Al₃B₂P₅ in R3m, no. 160 by HSE06 -> calculated band gap 1.6 eV
NaIrF6 in R-3m by LDA -> calculated band gap 0.0 eV
In₄Al₂As₃Bi₃ in P3m1, no. 156, on the lattice of In4Al2As3Sb3 by HISS+SOC -> calculated band gap 0.2 eV
ordered TaSi₀.₇₅Ge₀.₂₅ in C2/m, no. 12 by HSE06 -> calculated band gap 0.0 eV
AgBiO₂ in C2/m, no. 12 by GGA-PBEsol -> calculated band gap 1.1 eV
ordered AlP₀.₅As₀.₅ in P4̄m2, no. 115 by LDA -> calculated band gap 1.3 eV
MgCd₄ZnO₆ in Pm, no. 6 by HSE06 -> calculated band gap 2.0 eV
W5MoN6 in P3m1 by HSE06 -> calculated band gap 0.0 eV
Ga3AlN4 in R3m, -1.6% uniaxial strain along [11-20] by HSE06 -> calculated band gap 3.4 eV; vs experiment: Al0.25Ga0.75N (alloy): optical gap 4.2 eV (film, nanostructure, 10 K, approximate absorption edge, waveguide layer in GaN quantum dot heterostructure, photoluminescence excitation)
ZnB₂GeO₆ in R3̄, no. 148 by GGA-PBEsol -> calculated band gap 3.9 eV
ordered Si₀.₅Ge₀.₅ in P3m1, no. 156, at 4.5 GPa by B3LYP -> calculated band gap 1.7 eV; vs experiment: Si0.5Ge0.5 (alloy, amorphous): optical gap 1.45 eV (film, hydrogenated a-Si,Ge:H, about 50 at.% Ge, glow discharge, Tauc plot)
PtSeTe in P3̄m1, no. 164, -2.25% uniaxial strain along [1-100] by HSE06+D3(BJ) -> calculated band gap 0.0 eV
Ca₂SnS₃ in C2/c, no. 15, on the lattice of Sr2SnS3 by r²SCAN -> calculated band gap 2.4 eV
YAuZnAl₂ in I4mm, no. 107, on the lattice of YCuZnAl2 by r2SCAN+SOC -> calculated band gap 0.0 eV
HfTeH2 in R-3m by HSE06 -> calculated band gap 0.5 eV
Sr₂CdO₃ in Imm2, no. 44, +1.6% biaxial strain in the (001) plane by HSE06 -> calculated band gap 2.7 eV